Simulation summary

Within rev-vdW-DF2, PF adsorbed on the Al/Ni termination of NiAl(110) is found to have a net Bader charge on the adsorbate of -1.01 e, a work function change on adsorption (one adsorbate per 0.94 nm²) of 0.26 eV and a highest harmonic wavenumber of the adsorbate of 745 cm-1.

Within DD-PBE0, an O vacancy in amorphous In-Ga-Zn oxide (In:Ga:Zn = 4:1:1) (174-atom sample no. 3) (remark: a learned potential made the glass; not checked against measurements) is found to have a long-range migration barrier from the deepest site (charge +2) of 1.01 eV.

Within transition-state theory on RPBE with PBEsol's prefactor, a single Mo adatom on Rh(110) (remark: the same calculation in r2SCAN+rVV10 missed its lab check on barriers; the adatom is metastable, as it's lower once it enters or rearranges the surface; the prefactor is assumed, and may be tenfold off) is found to have a rate per path of exchange with a surface atom (25 °C) of 2.4e+06 s⁻¹, a rate per path of exchange with a surface atom (100 °C) of 3.7e+07 s⁻¹, a rate per path of exchange with a surface atom (250 °C) of 8.4e+08 s⁻¹ and a rate per path of exchange with a surface atom (400 °C) of 4.8e+09 s⁻¹.

Within r2SCAN+rVV10, Zr(NEtMe)4 adsorbed on bare bixbyite Y2O3(111) (coverage 0.52 per nm², intact) is found to have a deformation energy of the surface of 0.50 eV, a deformation energy of the adsorbate of 1.39 eV, an interaction energy of the deformed adsorbate and surface of -5.24 eV and a nonlocal dispersion term of the adsorption energy of -1.10 eV.

Within RPBE//rev-vdW-DF2, the decomposition of surface-bound CH2C(C)C to surface-bound CHC(C)C and hydrogen adatom on Ru(10-15) is found to have an activation barrier from the adsorbed reactant of 1.22 eV.

Within detailed balance with unit sticking on rev-vdW-DF2, SiH3I adsorbed on the Si-terminated Mo3Si(110) surface (remark: this method missed its lab check on binding energies; some starts fell apart, so it may be short-lived) is found to have a log10 of the desorption rate constant in s⁻¹ (200 °C) of -0.9, a log10 of the desorption rate constant in s⁻¹ (300 °C) of 2.2 and a log10 of the desorption rate constant in s⁻¹ (400 °C) of 4.3.

wurtzite-structure ZnO containing 8.33 at.% lithium and 8.33 at.% indium relative to total cations (stress-free, one quasi-random Zn40Li4In4O48 cell, lowest unconstrained path found for polarization reversal in 48 formula units) was studied in HSE06 on r2SCAN+rVV10 geometries (remark: not checked against measurements), where its switching barrier equals 42.1 meV per formula unit.

the gas-phase dissociation InClBr → InBr + Cl was studied in PBE0-D3(BJ)//ωB97X-D3(BJ) (remark: not checked against measurements), where its bond dissociation energy at 0 K equals 1.98 eV.

An O atom (bonded to 2 Ga and 1 Zn; 3.02 Å from the defect) at an O vacancy holding two H (charge +2; as one H on metal and a hydroxyl; the missing O was bonded to 2 In and 1 Ga; nearest metals Ga at 1.7 Å, In at 2.0 Å, In at 2.4 Å, Ga at 3.3 Å and Zn at 3.8 Å) in a-InGaZnO4 (low density, 4.75 g/cc) was studied in LAK on r2SCAN geometries (remark: such values missed their lab check; a learned potential made the glass), where its quadrupole coupling C_Q of ¹⁷O equals 5.24 MHz.

Al(CH3CH(CH2)CH3)(N(CH3)2) adsorbed on Al-terminated Al3Ta(110) was studied in optB88-vdW//rev-vdW-DF2 (remark: the same calculation in rev-vdW-DF2 missed its lab check), where its formation energy (against Al(s), CH4(g), NH3(g) and H2(g)) equals 2.25 eV.

the isolated neutral Mg–Zr diatomic system (lowest electronic state found, classical scattering by the repulsive part of the potential, by centre-of-mass energy) was studied in scalar-relativistic CCSD(T) (remark: not checked against measurements; less sure, as one determinant describes the pair poorly), where its momentum-transfer cross section (at 100 eV) equals 3.74 Å², its momentum-transfer cross section (at 300 eV) equals 2.04 Å², its momentum-transfer cross section (at 1000 eV) equals 0.992 Å² and its momentum-transfer cross section (at 3000 eV) equals 0.462 Å².

Within DD-RSH-CAM, vanadium (V, which isn't a vacancy) on Ga's site in wurtzite GaN (space group P63mc) (remark: less sure for a partly filled d or f shell; this method missed its lab check) is found to have a transition level above valence band (+2/+1) of 0.99 eV, a transition level below conduction band (+2/+1) of 2.64 eV, a transition level above valence band (+1/0) of 1.69 eV and a transition level below conduction band (+1/0) of 1.94 eV.